{"formula": "tetragonal EuBiSe2F", "sg": "P4/nmm", "xc": "DFT (r2SCAN)", "formation enthalpy [eV/atom]": -1.94}
{"formula": "monoclinic LaNb3O6", "sg": "Cm", "xc": "G0W0 with the Bethe-Salpeter equation (from r²SCAN)", "lowest zero-momentum exciton energy E_X (G0W0/BSE) [eV]": 2.22, "theoretical binding energy of the exciton associated with the optical gap [eV]": 0.14}
{"formula": "hexagonal Tc3Fe", "sg": "P63/mmc", "xc": "DFT (r2SCAN)", "mass density [g cm⁻³]": 10.72, "E_hull (compound itself excluded from the hull) [meV atom⁻¹]": 66, "E_coh [eV/atom]": 5.80, "electronic DOS g(E_F) [per eV per atom]": 0.85}
{"formula": "orthorhombic LiBaBi", "sg": "Pnma", "xc": "r²SCAN+rVV10", "formation enthalpy [eV/atom]": -1.03}
{"formula": "orthorhombic ThCoAl", "sg": "Pnma", "case": "spin-unpolarized", "xc": "DFT (r2SCAN)", "mass density [g cm⁻³]": 9.37, "E_coh [eV/atom]": 5.14, "electronic DOS g(E_F) [per eV per atom]": 0.669}
{"formula": "tetragonal Fe2CoB", "sg": "I-4", "xc": "DFT (r2SCAN)", "V/N [Å3/atom]": 9.6}
{"formula": "triclinic Cs2Al2O(AsO4)2", "sg": "P-1", "xc": "hybrid DFT (HSE06)", "formation enthalpy [eV/atom]": -2.14}
{"formula": "tetragonal CoSbO4", "sg": "I41md", "case": "spin-unpolarized", "xc": "r²SCAN+U", "V/N [Å3/atom]": 10.2}
{"formula": "monoclinic Ca3LaFe4O12", "sg": "Cm", "xc": "DFT (r2SCAN)", "V/N [Å3/atom]": 11.0}
{"formula": "triclinic Cu2Mn3F10", "sg": "P-1", "xc": "r²SCAN+U", "mass density [g cm⁻³]": 4.36, "E_hull (compound itself excluded from the hull) [meV atom⁻¹]": 43}
{"formula": "tetragonal Sr2GdTaO6", "sg": "I4/m", "xc": "hybrid DFT (HSE06)", "V/N [Å3/atom]": 14.4}
{"formula": "rhombohedral CeSc4GaAl4", "sg": "R-3m", "xc": "DFT (r2SCAN)", "V/N [Å3/atom]": 20.4}
{"formula": "SrMnO3", "sg": "Pm-3m", "case": "start: r²SCAN", "xc": "DFT (r²SCAN)", "band gap of the r2SCAN starting point for G0W0 [eV]": 0.91}
{"formula": "KHgP", "sg": "P-6m2", "xc": "HSEsol", "mass density [g cm⁻³]": 5.49, "E_hull (compound itself excluded from the hull) [meV atom⁻¹]": 15}
{"formula": "monoclinic Ag5Pb2O6", "sg": "C2/m", "xc": "DFT (r2SCAN)", "mass density [g cm⁻³]": 8.04, "E_hull (compound itself excluded from the hull) [meV atom⁻¹]": 161, "E_coh [eV/atom]": 3.26, "electronic DOS g(E_F) [per eV per atom]": 0.31}
{"formula": "monoclinic Ba2Ca3Gd2Te8", "sg": "P2", "xc": "the learned potential PET-OMATPES, at its own relaxed structure and not DFT's", "MLIP-optimized volume [Å3/atom]": 37.09, "formation energy (MLIP relaxation, no DFT) [eV/atom]": -1.855, "MLIP E_hull (MLIP-relaxed structure) [meV atom⁻¹]": 57}